At the DD-PBE0 on HSE06 geometries level, the tin-vacancy pair (Sn_Ga–V_Zn) in InGaZnO4 (space group P2/m) (S = 1/2 center in charge state 0, symmetry close to C1, host with ordered rows of Ga and Zn) (remark: this charge is never the stable one) shows a total net spin on gallium atoms of 0.00 electrons, a total net spin on indium atoms of -0.02 electrons, a total net spin on oxygen atoms of 1.02 electrons, a total net spin on tin atoms of 0.00 electrons and a total net spin on zinc atoms of 0.00 electrons.